Calculated properties

When $\mathrm{S_{O}}$ (next to 4 Al) in Al$_2$MgO$_4$ (Cmcm) (4.17% S substitution) is calculated with HSE06, the cell parameter a is 2.829 Å, the unit cell dimension b is 9.345 Å, the unit-cell edge length c is 9.396 Å, the mean dopant–neighbour distance over the 4 closest atoms is 2.187 Å and the volume change per atom is 4.532 %.
When ordered NbWS$_{1.5}$Se$_{2.5}$ (Pm) is calculated with r2SCAN+D3(BJ), the cell parameter a is 5.779 Å, the unit cell dimension b is 3.340 Å and the unit-cell edge length c is 12.68 Å.
We ran PBEsol on Sr substituting for Gd in Gd2Ti2O7 (Fd-3m) (1 in 8) and found that its cell parameter a is 10.15 Å, its mean dopant–neighbour distance over the 2 closest atoms is 2.312 Å and its volume change per atom is 0.889 %.
We ran r2SCAN on $\mathrm{Hf_{Ti}}$ in IrMoTiZr (F$\bar{4}$3m) (on 1 of 8 sublattice sites) and found that its cell parameter a is 6.432 Å, its mean dopant–neighbour distance over the 8 closest atoms is 2.817 Å and its volume change per atom is 0.953 %.
We ran r2SCAN on Ti substituting for Si in Si (Ia-3) (1 in 64) and found that its cell parameter a is 6.644 Å, its mean dopant–neighbour distance over the 4 closest atoms is 2.532 Å and its volume change per atom is -0.116 %.
When Ni3Zn3Ga (R-3m) is calculated with r2SCAN, the cell parameter a is 7.976 Å, the unit-cell edge length c is 4.933 Å, the mass density is 8.100 g/cm3, the mean nearest-neighbour (NN) spacing is 2.445 Å and the mean separation ⟨d⟩ between zinc and its 6 closest neighbors is 2.452 Å.
When K$_2$CsBr$_3$ (Immm) is calculated with HSE06, the cell parameter a is 4.849 Å, the unit cell dimension b is 6.989 Å and the unit-cell edge length c is 14.68 Å.
When $\mathrm{B_{C}}$ (next to 6 Ti) in Mo$_2$Ti$_2$C$_3$ (R$\bar{3}$m) (on 1 of 12 sublattice sites) is calculated with r2SCAN, the cell parameter a is 3.035 Å, the unit-cell edge length c is 29.36 Å, the mean dopant–neighbour distance over the 6 closest atoms is 2.175 Å and the volume change per atom is 0.851 %.
We ran r2SCAN on Mo$_2$W$_5$ (R$\bar{3}$m) and found that its cell parameter a is 4.475 Å and its unit-cell edge length c is 19.17 Å.
We ran r2SCAN+rVV10 on $\mathrm{Bi_{Mo}}$ (site 1 of 3) in VMo$_3$S$_3$Te$_5$ (P1) (on 1 of 6 sublattice sites) and found that its cell parameter a is 3.470 Å, its unit cell dimension b is 6.072 Å, its unit-cell edge length c is 13.81 Å, its mean dopant–neighbour distance over the 6 closest atoms is 2.904 Å and its volume change per atom is 4.479 %.
We ran r2SCAN on Li substituting for Au in AuIn2 (Fm-3m) (1 in 8) and found that its cell parameter a is 6.559 Å, its mean dopant–neighbour distance over the 8 closest atoms is 2.792 Å and its volume change per atom is -0.332 %.
When InNa$_5$O$_4$ (Pmmn) is calculated with r2SCAN, the cell parameter a is 7.364 Å, the unit cell dimension b is 7.573 Å and the unit-cell edge length c is 5.453 Å.
When CuPd$_6$Nb (P4/mmm) is calculated with r2SCAN, the cell parameter a is 3.906 Å and the unit-cell edge length c is 7.733 Å.
We ran r2SCAN on Cu8Hg4Sn4Te15I (Cm) and found that its cell parameter a is 26.43 Å, its unit cell dimension b is 8.860 Å and its unit-cell edge length c is 8.880 Å.
We ran HSE06 on N substituting for O (2-fold site) in K2H6CoP2O8 (C2/m) (1 in 16) and found that its cell parameter a is 12.66 Å, its unit cell dimension b is 5.341 Å, its unit-cell edge length c is 7.390 Å, its mean dopant–neighbour distance over the 2 closest atoms is 1.023 Å and its volume change per atom is -0.777 %.
When $\mathrm{Ga_{Sn}}$ in SnCu$_2$ (P4/nmm) (on 1 of 8 sublattice sites) is calculated with r2SCAN, the cell parameter a is 3.865 Å, the unit-cell edge length c is 6.192 Å, the mean dopant–neighbour distance over the 9 closest atoms is 2.651 Å and the volume change per atom is -1.769 %.
We ran r2SCAN on $\mathrm{Si_{Ga}}$ (site 7 of 7) in Ga$_7$P$_4$As$_3$ (Cm) (on 1 of 14 sublattice sites) and found that its cell parameter a is 16.87 Å, its unit cell dimension b is 3.976 Å, its unit-cell edge length c is 9.538 Å, its mean dopant–neighbour distance over the 4 closest atoms is 2.313 Å and its volume change per atom is -0.254 %.
When Co substituting for Cu in Rh2PtCuAl8 (C222) (1 in 4) is calculated with r2SCAN (remark: doubtful: the cells may differ in a second way, such as a distortion that only some of them made, so their differences needn't come from the stated change), the cell parameter a is 5.395 Å, the unit cell dimension b is 8.480 Å, the unit-cell edge length c is 8.451 Å, the mean dopant–neighbour distance over the 10 closest atoms is 2.531 Å and the volume change per atom is 3.989 %.
When $\mathrm{H_{O}}$ (site 5 of 5) in TiBaO$_3$ (C222$_1$) (on 1 of 18 sublattice sites) is calculated with r2SCAN, the cell parameter a is 5.755 Å, the unit cell dimension b is 9.939 Å, the unit-cell edge length c is 13.99 Å, the mean dopant–neighbour distance over the 2 closest atoms is 2.176 Å and the volume change per atom is 0.141 %.
When W substituting for Ge in GeS2 (P42/nmc) (1 in 8) is calculated with r2SCAN+D3(BJ), the cell parameter a is 3.523 Å, the unit-cell edge length c is 10.87 Å, the mean dopant–neighbour distance over the 4 closest atoms is 2.213 Å and the volume change per atom is 1.392 %.
When $\mathrm{Ta_{Ti}}$ in Ga$_2$Cu$_4$MnTi (P4/mmm) (on 1 of 4 sublattice sites) is calculated with PBEsol, the cell parameter a is 4.212 Å, the unit-cell edge length c is 5.822 Å, the mean dopant–neighbour distance over the 14 closest atoms is 2.755 Å and the volume change per atom is 0.616 %.
When $\mathrm{Hf_{La}}$ (next to 2 S, 1 Sn and 3 Te) in ordered La$_3$SnTe$_{1.5}$S$_{0.5}$ (P$\bar{1}$) (on 1 of 18 sublattice sites) is calculated with r2SCAN, the cell parameter a is 4.532 Å, the unit cell dimension b is 9.166 Å, the unit-cell edge length c is 10.17 Å and the volume change per atom is -1.166 %.
We ran HSE06 on $\mathrm{Si_{Bi}}$ in Bi$_4$Ge$_3$O$_{12}$ (I$\bar{4}$3d) (on 1 of 8 sublattice sites) and found that its cell parameter a is 10.61 Å, its mean dopant–neighbour distance over the 3 closest atoms is 1.654 Å and its volume change per atom is 0.344 %.
When CoMnP$_6$ (C2/m) is calculated with r2SCAN, the cell parameter a is 10.99 Å, the unit cell dimension b is 7.777 Å and the unit-cell edge length c is 7.842 Å.